Computed values

Task: estimate the HSE result for Mg on Hf's site next to interstitial Cu in monoclinic HfO2 [P21/c] (in its lowest form at each charge) (remark: not checked against measurements).
Answer: minimum eigenvalue of the elastic dipole tensor P(q = -1), electron chemical potential at the VBM (positive for a defect that expands the host) 2.8 eV, P2 (principal elastic dipole components ordered P1 ≤ P2 ≤ P3, positive = expansive), q = -1, EF = E_VBM 4.9 eV and maximum eigenvalue of the elastic dipole tensor Pij for q = -1 and EF = E_VBM (positive = expansive) 10.1 eV

Task: estimate the r²SCAN result for a Ga atom (bonded to 5 O; 3.54 Å from the defect) at an O vacancy holding one H (charge -1; as H on metal; the missing O was bonded to 2 In, 1 Ga and 1 Zn; nearest metals In at 2.1 Å, Ga at 2.1 Å, Zn at 2.2 Å, In at 2.3 Å and Zn at 3.3 Å) in amorphous InGaZnO4 (remark: such values missed their lab check; a learned potential made the glass; it may ionize in a larger cell; metals trap two of the electrons, and in HSE06 such forms are almost never as stable as charge +1).
Answer: gallium-71 quadrupolar coupling C_Q -14.4 MHz and asymmetry parameter η of the electric field gradient tensor 0.80

Q: What does r2SCAN on r2SCAN+rVV10 geometries give for an unsupported 6-cation-layer ZrO2 (110) slab cleaved from the tetragonal P42/nmc phase (indexed in a 3.6 × 3.6 × 5.2 Å basis, double-sided replacement of oxygen with NH, 2 per side per 26 Å² cell) (remark: not checked against measurements; it may have no barrier to the lower form; sensitive to the arrangement of H; only metastable)?
A: The vacuum-level difference ΔE_vac between the two sides (absolute value) is 0.01 eV.

Q: What does RPBE give for interstitial Si in TiSi2 [Fddd] (with a the shortest axis and c the longest) (remark: the same calculation in r2SCAN missed its lab check on diffusion in compounds)?
A: The activation energy for migration along [100] is 0.05 eV, the total activation enthalpy of diffusion along [100], ΔHf + ΔHm, at stoichiometry and 300 °C is 2.37 eV, the migration barrier along b is 0.31 eV, the E_f + Em for diffusion along [010], stoichiometric crystal at 300 °C is 2.63 eV, the migration barrier along c is 0.31 eV and the Q∥c (formation plus migration), stoichiometric crystal at 300 °C is 2.63 eV.